DFT results

Q: What does r2SCAN with HSE06 band edges give for substitutional Li on the Be site (Li_Be) in chalcopyrite BeGeAs2?
A: The trap level Et − Ev (0/-) is 0.04 eV and the trap depth Ec − Et (0/-) is 1.26 eV.

Q: What does r2SCAN+rVV10 give for a random alloy of CuAl0.75Ga0.25Te2 (I-42d)?
A: The mean first-shell distance R for Al–Te pairs is 2.63 Å and the mean first-shell distance R for Ga–Te pairs is 2.64 Å.

Q: What does r²SCAN give for the (111) surface of half-Heusler MnPtSn (Sn termination above Pt and, on the other side, Mn termination above Pt)?
A: The γ_avg is 1.04 J m⁻² and the mean direction-averaged surface stress (tensile positive) is -0.6 N/m.

Q: What does r²SCAN give for CuNbO3 (P21/c)?
A: The closest Nb–O contact distance is 1.89 Å and the closest Cu–O contact distance is 1.94 Å.

Task: estimate the r2SCAN+rVV10 result for the (111) surface of Ag2HgSnTe2Se2 (Fmm2) (half a plane of Te termination above Ag).
Answer: electron work function 5.5 eV

Task: estimate the r2SCAN with HSE06 band edges result for substitutional F on the S site (F_S) in lanthanum copper oxysulfide (P4/nmm) (in the growth that favours it most).
Answer: defect formation energy of the +1 charge state for EF at the valence band edge 1.03 eV, defect formation energy of the 0 charge state for EF at the valence band edge 2.82 eV and defect formation energy of the -1 charge state for EF at the valence band edge 3.97 eV

Q: What does r2SCAN with HSE06 band edges give for substitutional F on the O site (F_O) in TlAlSiO4 (Pnma) (site 4c at 0.01 0.25 0.56) (remark: further charges may be stable)?
A: The trap level Et − Ev (+/-) is 4.75 eV and the trap depth Ec − Et (+/-) is 0.07 eV.

Task: estimate the r2SCAN+U result for the (100) surface of ScCrF6 (Fm-3m) (ending in F over ScCrF4, from the bulk band edges).
Answer: ionization potential 8.9 eV

Task: estimate the r²SCAN result for the (10-2) surface of cesium lanthanum sulfate (P21/c) (2 O termination above O).
Answer: position of filled surface states above the valence band edge 0.32 eV and average surface stress (fxx + fyy)/2 (positive in tension) 0.6 N/m

Task: estimate the r2SCAN with HSE06 band edges result for substitutional Zn on the Cu site (Zn_Cu) in Cu2MgSiTeSe3 (Cm) (in the growth that favours it most) (remark: further charges may be stable).
Answer: defect formation energy of the +1 charge state for EF at the valence band edge -0.10 eV and defect formation energy of the -1 charge state for EF at the valence band edge 3.74 eV

Q: What does r2SCAN+U give for the (110) surface of VWO4 (I41md) (2 O termination above VW)?
A: The average surface stress (fxx + fyy)/2 (positive in tension) is 2.4 N/m.

Task: estimate the r2SCAN with HSE06 band edges result for a vacancy on the Sc sublattice (V_Sc) in Sc4In2O9 (P-3c1) (site 4d at 1/3 2/3 0.31, in the growth that favours it most).
Answer: defect formation energy with EF halfway between the VBM and CBM 2.31 eV

Q: What does r2SCAN+rVV10 with HSE06 band edges give for an Al-on-Te antisite defect (Al_Te) in BaAl2Te4 (P4/nbm) (remark: further charges may be stable)?
A: The emission FWHM at 300 K for hole capture in charge state 0 is 0.42 eV.

Q: What does r2SCAN with HSE06 band edges give for a vacancy on the B sublattice (V_B) in Lu3B5O12 (Pmna) (site 8i at 0.2 0.47 0.85, in the growth that favours it most) (remark: further charges may be stable)?
A: The defect formation energy of the +3 charge state for EF at the valence band edge is 3.39 eV, the defect formation energy of the +2 charge state for EF at the valence band edge is 3.29 eV, the defect formation energy of the +1 charge state for EF at the valence band edge is 3.82 eV, the defect formation energy of the 0 charge state for EF at the valence band edge is 5.32 eV, the defect formation energy of the -1 charge state for EF at the valence band edge is 6.68 eV and the defect formation energy of the -2 charge state for EF at the valence band edge is 8.75 eV.

Task: estimate the r²SCAN result for a dilute Ga solute in Ru5Si3 (Pbam) (remark: it replaces Si).
Answer: dissolution enthalpy under solute-saturated conditions 0.62 eV and relaxation volume ΔV_rel 2.2 Å³ per solute atom

Task: estimate the r²SCAN result for the (130) surface of Ba2NbF8 (Cm) (ending in F over 2 F, from the bulk band edges).
Answer: ionization potential 4.6 eV

Task: estimate the r2SCAN with HSE06 band edges result for a Se-on-Si antisite defect (Se_Si) in Cu2SiSe3 (Cc) (remark: further charges may be stable).
Answer: number of unpaired spins in charge state 0 0.00, number of unpaired spins in charge state -1 1 and number of unpaired spins in charge state -2 0.00

Q: What does r²SCAN give for the (001) surface of Ti4GeSi7 (P-1) (2 Ti termination above 2 Si and GeSi)?
A: The surface energy σ is 1.8 J m⁻².

Q: What does r2SCAN with HSE06 band edges give for a S-on-Zn antisite defect (S_Zn) in Zn5Se4S (R3m) (site 3a at 0 0 0.6)?
A: The zero-phonon line (ZPL) for hole capture at q = -1 is 1.71 eV, the relaxation energy for hole capture in charge state -1 is 1.06 eV, the luminescence peak if a centre of charge -1 captures a hole radiatively is 0.65 eV and the emission FWHM at 300 K for hole capture in charge state -1 is 0.56 eV.

Q: What does r2SCAN with HSE06 band edges give for a S-on-N antisite defect (S_N) in calcium thiocyanate (C2/c) (in equilibrium with the phases into which the crystal would decompose)?
A: The defect formation energy of the +1 charge state for EF at the valence band edge is -0.01 eV, the defect formation energy of the 0 charge state for EF at the valence band edge is 2.24 eV, the defect formation energy of the -1 charge state for EF at the valence band edge is 4.72 eV, the defect formation energy of the -2 charge state for EF at the valence band edge is 7.92 eV and the defect formation energy of the -3 charge state for EF at the valence band edge is 12.45 eV.

Task: estimate the r2SCAN+rVV10 result for the (10-14) surface of MgZnSe2 (R3m) (half a plane of MgZn termination above 2 Se, from the bulk band edges).
Answer: conduction band minimum below the vacuum level 3.8 eV

Task: estimate the HSE06 result for Cu on Al's site in 2H-CuAlO2 (P63/mmc) (remark: further charges may be stable).
Answer: trap level Et − Ev (0/-) 0.61 eV, trap depth Ec − Et (0/-) 2.89 eV, trap level Et − Ev (-/2-) 3.18 eV and trap depth Ec − Et (-/2-) 0.31 eV

Q: What does r²SCAN give for a random alloy of Pd0.75Pt0.25Si (Pnma)?
A: The formation energy per atom is -0.6 eV per atom.

Q: What does r²SCAN give for the (10-1) surface of charge-disproportionated calcium ferrate(IV) (2 O termination above O)?
A: The electron work function is 5.7 eV.